## Si vacancy near the interface of nitrided SiO₂ on the polar faces of 4H-SiC, 3.8 Å into the 4H-SiC from interface 2, the C face, (000-1), of 4H-SiC against nitrided SiO2, at a site bonded to 4 C
HSE results
remark: one site in one model; this method missed its lab check
isotropic C1̄3 hyperfine coupling of the atom with the most spin at charge state -3: 131.1 MHz